First-principles data

Calculations on the etch step (*Ge)2(*GeH)GeCl + HF(g) → (*Ge)2GeClF + *GeH2 (HF breaking the Ge-Ge dimer bond) on Ge(100)-(2×1), with one H on each dimer atom (1.28 nm² cell) with r²SCAN+rVV10 yield a Ge-F distance at the transition state (a bond that the reaction forms) of 2.22 Å, a Ge-H distance at the transition state (a bond that the reaction forms) of 2.05 Å, a scissile F–H bond length in the transition structure of 1.01 angstrom and a TS bond distance of the Ge–Ge bond cleaved in the reaction of 3.23 angstrom.